Formula, Symmetry, Method, Result
GdPdIn, P-62m, DFT (r2SCAN), bulk modulus B0 92 GPa
SnPd14Y, P4/mmm, DFT (r2SCAN), imaginary part of the dielectric constant due to interband transitions at 3 eV 10; imaginary part of the dielectric constant due to interband transitions at 5 eV 6.5
IrRhFe6, P4/mmm, DFT (r2SCAN), Fe 3d contribution to N(EF) in states per eV per Fe atom 0.24; Rh 4d contribution to N(EF) in states per eV per Rh atom 0.17; Ir 5d contribution to N(EF) in states per eV per Ir atom 0.23
ZnY2S4, Fd-3m, DFT (r2SCAN), average Bader volume of Y 14.2 Å3; average Bader volume of Zn 14.3 Å3; average Bader volume of S 30.6 Å3
VCaF4, C2/c, r2SCAN+U, V NQCC (absolute value) 8.35 MHz; highest-frequency V NQR line 1.73 MHz
Co2ZnSe4, Fd-3m, r2SCAN shifted to the HSE06 gap, direct absorption coefficient at 589 nm 9.8 per μm; η_max of an ideal 0.5 μm thick solar cell (direct transitions only) 11.0 %
VCrO3, P1, hybrid DFT (HSE06), calculated lowest direct bandgap 2.15 eV
Pt2TlS3, R-3m, hybrid DFT (HSE06), calculated lowest direct bandgap 1.53 eV; bandgap calculated with spin–orbit coupling (SOC) 1.20 eV; calculated Eg^dir (with SOC) 1.20 eV
GaIn3Mg, P-1, DFT (r2SCAN), energy width ΔE of the hyperbolic window 0.00 eV; absorptive part ε2 of the interband dielectric function averaged from 800 to 2500 nm 92
GaYb2PO6, I4/m, DFT (r2SCAN), net magnetization 0.031 T; P(EF) -93 %
C12H17Cl2NO4, P-1, r2SCAN+rVV10, hole effective mass along a direction 5° from [111] 6.1 m_0; hole effective mass along a direction 16° from [1−10] 24 m_0; hole effective mass along a direction 2° from [11−1] 44 m_0
PtPd6Co, C2/m, DFT (r2SCAN), d ln μ/d ln V of the magnetic moment μ 0.40; bulk modulus B 189 GPa